* InGaZnO<sub>4</sub> with an amorphous structure, O atom (bonded to 4 Zn; 3.64 Å from the defect) at interstitial H (charge +1; as a hydroxyl; nearest metals Zn at 2.3 Å, Zn at 2.5 Å, In at 2.5 Å, In at 2.6 Å and In at 2.8 Å): LAK on r2SCAN geometries (remark: such values missed their lab check; a learned potential made the glass) quadrupole coupling C_Q of ¹⁷O -2.51 MHz